| Compound | Symmetry | System | Method | Remark | Result |
|---|---|---|---|---|---|
| reaction Ru(EtCp)(dmpd)* → Ru(dmpd)* + (EtCp)* on Ru(0001) precovered with 0.6 dmpd per nm² | - | 1.59 nm² cell, dmpd: 2,4-dimethylpentadienyl | harmonic transition-state theory on RPBE//rev-vdW-DF2 | any barrier to entering the layer is left out; DFT didn't follow the whole path; the saddle is mainly another motion than the bond's breaking; may be too fast, as any rise to the separated fragments isn't counted | base-10 logarithm of the reaction probability per incident gas molecule at 300 °C, if not blocked by the layer -25.0 |
| melt-quenched amorphous InGaZnO<sub>4</sub> (quench rate 270 K/ps) | - | O atom (bonded to 3 Ga; 2.89 Å from the defect) at an O vacancy holding one H (charge -1; as H on metal; the missing O was bonded to 2 In and 1 Ga; nearest metals Zn at 1.5 Å, In at 1.9 Å, Zn at 2.1 Å, Zn at 2.6 Å and Ga at 3.0 Å) | HSE06 on r²SCAN geometries | such values missed their lab check; a learned potential made the glass; metals trap two of the electrons, and in HSE06 such forms are almost never as stable as charge +1; includes a lasting rearrangement of the glass; the sign means little, as η is near 1 | ¹⁷O quadrupole coupling constant (C_Q) -4.11 MHz |
| diamond cubic silicon | - | Ta interstitial, in the lowest form on its migration path | PBEsol | the same calculation in r2SCAN missed its lab check | ΔV<sub>rel</sub> (q = +1, E<sub>F</sub> = E<sub>V</sub>) 7.1 Å³; relaxation volume at charge +1, Fermi level at the bottom of the conduction band 4.1 Å³ |
| monoclinic hafnium dioxide | P2<sub>1</sub>/c, no. 14 | As atom occupying an O lattice site, on the O site with 4 Hf neighbours at a mean 2.20 Å, net spin 0 μB at charge +5 and 1 μB at charge +4, in a metastable form at charge +5 | DD-r²SCAN + one-dimensional multiphonon theory with HSE06 coupling | it has rearranged away from the named sites; one charge is never the lowest (negative U); an unsure charge correction; the host also self-traps holes; the repulsion is overstated; such values missed their lab check badly, and real capture can be far faster | hole trapping cross-section at 300 K, direct multiphonon mechanism, trap charge +4 before capture 6.2e-24 cm² |
| amorphous ternary oxide containing indium and zinc in a mole ratio of 1 to 1 | - | O atom (bonded to 4 In; 2.57 Å from the defect) at an O vacancy holding two H (charge 0; as two H on metals; the missing O was bonded to 4 In; nearest metals In at 2.1 Å, In at 2.1 Å, In at 2.3 Å, In at 2.5 Å and In at 3.5 Å) | r²SCAN | not checked against measurements; a learned potential made the glass; includes a lasting rearrangement of the glass; with the core hole its sign may differ | initial-state contribution to the O 1s binding energy shift from the average over O atoms in the defect-free film 0.06 eV; initial-state O 1s core-level binding energy shift relative to the same atom in the defect-free structure 0.10 eV |
| pristine β-Ga<sub>2</sub>O<sub>3</sub>(010) | - | ligand transfer O* + SO2Cl2 → O-SO2Cl* + Cl*, which hands Cl to a top Ga atom (originally bonded to 3 O), 1.37 nm² cell | HSE06-D3(BJ)//r²SCAN+rVV10 | not checked against measurements; the surface is metastable, as it has a lower form | initial-state adsorption energy E<sub>ads</sub> (negative values indicate binding) -1.05 eV; ΔE from the separated reactants to the product -4.01 eV |
| the reaction Ti(cyclo[CCHCHCHCH])(N(CH3)2)3* → Ti(N(CH3)2)3* + cyclo[CCHCHCHCH]* on Si-terminated C49-TiSi2(021) (axes a < c < b) | - | - | rev-vdW-DF2 | this method missed its lab check | activation barrier relative to the adsorbed reactant 0.85 eV |
| MoH2(cyclo[C(CH2CH2)CHCHCHCH])(EtCp) adsorbed on Mo(110) | - | - | optB88-vdW//rev-vdW-DF2 | the same calculation in rev-vdW-DF2 missed its lab check | formation energy referenced to solid Mo and gas-phase CH<sub>4</sub> and H<sub>2</sub> 9.58 eV |
| H-type MoS<sub>2</sub>/WS<sub>2</sub> heterobilayer with AbA/BaB stacking (bottom/top) | - | sites lettered from the bottom, anions in capitals, strained to a common lattice | rev-vdW-DF2 with spin-orbit coupling | not checked against measurements | energy of the valence band top at the Gamma point measured from the vacuum level above -5.621 eV; contribution of layer 1 from the bottom to the valence band maximum 42 %; contribution of layer 2 from the bottom to the valence band maximum 58 %; E<sub>CBM</sub> at K w.r.t. the vacuum above the top surface -4.396 eV; wavefunction weight on layer 1 from the bottom at the conduction band edge E<sub>c</sub> 100 %; wavefunction weight on layer 2 from the bottom at the conduction band edge E<sub>c</sub> 0.00 % |
| hydroxylated α-Al2O3(0001), with 15.3 bridging OH per nm² | - | reaction O-H* + O-SiH2(NHtBu)* → (O)2SiH2* + tBuNH2 (later ligand exchange; following O-H* + SiH2(NHtBu)2 → O-SiH2(NHtBu)* + tBuNH2; the grafted Si is bonded to one O of the surface), 1.37 nm² cell | rev-vdW-DF2//r²SCAN+rVV10 | r2SCAN+rVV10 missed its lab check on barriers; a higher saddle may lie on the way; the by-product is still bonded | E<sub>a</sub>,rev (from adsorbed products) 0.33 eV |
| gas-phase dissociative electron attachment e⁻ + Nb(O)Me3 → Nb(O)Me2 + CH3⁻ | - | - | PBE0-D3(BJ)//ωB97X-D3(BJ) | not checked against measurements | thermochemical threshold E<sub>th</sub>(0 K) 3.11 eV |
| one carbon atom introduced into the amorphous Ru<sub>50</sub>Ta<sub>50</sub> structure | - | in one cell, at the highest saddle of the easiest endless path, with nearby atoms Ru 2.01, Ta 2.09, Ta 2.10, Ta 2.12, Ru 2.31 Å away | r²SCAN | a learned potential made the glass | Bader charge on C -1.34 e; estimated partial volume per C atom 7.8 Å³; largest shift in a host atom's position (one tantalum atom) 0.35 Å |